[DFT-r2SCAN] trigonal PrAlTeO6 in P-31c: shear modulus μ = 74 GPa, Young's modulus = 192 GPa
[DFT-r2SCAN] hexagonal Y4InN3 in P63/mmc: shear modulus μ = 80 GPa, Young's modulus = 195 GPa
[DFT-r2SCAN] Sc5O7 in C2/m: shear modulus μ = 89 GPa, Young's modulus = 224 GPa
[r²SCAN+rVV10] orthorhombic LaRuGa2 in Pnma: shear modulus μ = 42 GPa, Young's modulus = 112 GPa
[DFT-r2SCAN] orthorhombic Sc3NiSn2 in Pnma: shear modulus μ = 45 GPa, Young's modulus = 114 GPa
[DFT-r2SCAN] orthorhombic HoZr3Ir2 in Pmc21: shear modulus μ = 34 GPa, Young's modulus = 94 GPa
[DFT-r2SCAN] tetragonal NdPt3B in P4mm: shear modulus μ = 66 GPa, Young's modulus = 177 GPa
[r²SCAN+rVV10] monoclinic RbLiMoO4 in Cc: shear modulus μ = 14 GPa, Young's modulus = 36 GPa
[DFT-PBEsol] hexagonal V3SiC2 in P63/mmc: shear modulus μ = 138 GPa, Young's modulus = 349 GPa
[r²SCAN+rVV10] orthorhombic CsNd2Ag3Te5 in Cmcm: shear modulus μ = 19 GPa, Young's modulus = 49 GPa
[DFT-r2SCAN] orthorhombic Sr2IrO3 in Immm: shear modulus μ = 68 GPa, Young's modulus = 172 GPa
[r²SCAN+rVV10] rhombohedral CdZnTeSe in R3m: shear modulus μ = 18 GPa, Young's modulus = 49 GPa
[r²SCAN+rVV10] orthorhombic ErUTe4 in Imm2: shear modulus μ = 33 GPa, Young's modulus = 81 GPa
[DFT-r2SCAN] tetragonal YMn2Ga5 in I4/mmm: shear modulus μ = 60 GPa, Young's modulus = 145 GPa
[DFT-r2SCAN] tetragonal GdZrSb in I4/mmm: shear modulus μ = 36 GPa, Young's modulus = 95 GPa
[DFT-r2SCAN] cubic Sc4TcGa in F-43m: shear modulus μ = 27 GPa, Young's modulus = 72 GPa
[DFT-r2SCAN] Zr2Zn3Ga in R-3m: shear modulus μ = 74 GPa, Young's modulus = 184 GPa
[r²SCAN+rVV10] tetragonal YHf2In4 in I4/mmm: shear modulus μ = 53 GPa, Young's modulus = 133 GPa
[DFT-r2SCAN] orthorhombic HfIrCu in Cmcm: shear modulus μ = 68 GPa, Young's modulus = 183 GPa
[r²SCAN+rVV10] orthorhombic Au3Pb2 in Fdd2: shear modulus μ = 11 GPa, Young's modulus = 33 GPa
[r²SCAN+rVV10] monoclinic Ga2S3 in Cc: shear modulus μ = 28 GPa, Young's modulus = 69 GPa
[DFT-r2SCAN] hexagonal Hf2InN in P63/mmc: shear modulus μ = 96 GPa, Young's modulus = 240 GPa
[DFT-r2SCAN] orthorhombic Pd3As in Pnma: shear modulus μ = 24 GPa, Young's modulus = 68 GPa
[DFT-r2SCAN] monoclinic Gd4Te7 in P2: shear modulus μ = 29 GPa, Young's modulus = 74 GPa